Task: estimate the LAK ΔSCF on r2SCAN geometries result for the O atom (of those within 4 Å) whose 1s level changes most at interstitial H (charge -1) in amorphous In-Ga oxide (In:Ga = 2:1) (remark: not checked against measurements; a learned potential made the glass; some sites aren't minima in HSE06; some sites include a lasting rearrangement of the glass; most sites probably have a lower form).
Answer: 1σ width of the O 1s core-level shift (CLS) distribution for 32 sites 0.38 eV

Task: estimate the HSE06 ΔSCF on r2SCAN geometries result for the O atom (of those within 4 Å) whose 1s level changes most at an O vacancy (charge +2) in amorphous In-Zn oxide (In:Zn = 1:3) (remark: not checked against measurements; a learned potential made the glass; some sites include a lasting rearrangement of the glass).
Answer: 1σ width of the O 1s core-level shift (CLS) distribution for 34 sites 0.39 eV